Simulation summary

With r2SCAN on HSE06 geometries, we obtain for the F interstitial next to the H interstitial in m-zirconium(IV) oxide (charge -1, spin 1/2, about C1 symmetry, nucleus: Zr with 7 O at 2.11 to 2.30 Å and 1 H at 2.43 Å, with the most spin) (remark: not checked against measurements; this charge is never the stable one; the sign means little, as η is near 1) a quadrupolar coupling constant of ⁹¹Zr of 15.4 MHz.